Simulation summary

Sc2YAl2N5 (R-3m, No. 166) | GGA-PBEsol | hole conductivity effective mass (directional harmonic mean) 0.445 m₀ | Voigt–Reuss–Hill shear modulus 134.3 GPa | aggregate Young's modulus Y (VRH) 333.0 GPa | stiffness matrix element C11 406.6 GPa | stiffness matrix element C12 130.1 GPa
ScNaTe2 (R3m, No. 160) | GGA-PBEsol (remark: doubtful) | hole conductivity effective mass (directional harmonic mean) 0.276 m₀
MgCdZn2O4 (P3m1) | r²SCAN+D3(BJ) | hole conductivity effective mass (directional harmonic mean) 0.756 m₀
KNaZn2As2 (P-3m1, No. 164) | r²SCAN | hole conductivity effective mass (directional harmonic mean) 0.146 m₀
Zr3S3Se2Te (R3, No. 146) | r²SCAN+D3(BJ) | hole conductivity effective mass (directional harmonic mean) 0.293 m₀
Mg2Sn4Te2SSe3 (Cm, No. 8) | AK13 | hole conductivity effective mass (directional harmonic mean) 0.157 m₀
ordered In0.8Al0.2P (I-4m2, No. 119) | TASK | hole conductivity effective mass (directional harmonic mean) 0.268 m₀
SnGe2STe2 (P3m1, No. 156) | r²SCAN | hole conductivity effective mass (directional harmonic mean) 0.232 m₀
InHgF3 (Pm-3m) | GGA-PBEsol (remark: doubtful) | hole conductivity effective mass (directional harmonic mean) 0.793 m₀
Li2YSbTe4 (P2/m) | r²SCAN | hole conductivity effective mass (directional harmonic mean) 0.237 m₀
AlInSSe2 (Cc, No. 9) | r²SCAN | hole conductivity effective mass (directional harmonic mean) 1.321 m₀ | highest zone-center phonon frequency of the computed cell 482.8 cm⁻¹
KRbHgTe (F-43m) | GGA-PBEsol | hole conductivity effective mass (directional harmonic mean) 0.560 m₀ | Voigt–Reuss–Hill shear modulus 9.45 GPa | aggregate Young's modulus Y (VRH) 23.77 GPa | stiffness matrix element C11 25.07 GPa | stiffness matrix element C12 11.93 GPa
Cs2Na2OIBr (I4mm) | HSE (remark: doubtful) | hole conductivity effective mass (directional harmonic mean) 2.622 m₀
NaSr2InI6 (R3, No. 146) | GGA-PBEsol | hole conductivity effective mass (directional harmonic mean) 4.770 m₀ | Voigt–Reuss–Hill shear modulus 3.99 GPa | aggregate Young's modulus Y (VRH) 11.02 GPa | stiffness matrix element C11 20.45 GPa | stiffness matrix element C12 13.67 GPa | stiffness matrix element C13 13.57 GPa
ordered Zn0.8Cd0.2S (I-4m2, No. 119) | GGA-PBEsol | hole conductivity effective mass (directional harmonic mean) 0.360 m₀ | Voigt–Reuss–Hill shear modulus 29.87 GPa | aggregate Young's modulus Y (VRH) 79.10 GPa | stiffness matrix element C11 123.0 GPa | stiffness matrix element C12 37.36 GPa
MgLu2SnO6 (R-3, No. 148) | r²SCAN (remark: doubtful) | hole conductivity effective mass (directional harmonic mean) 1.995 m₀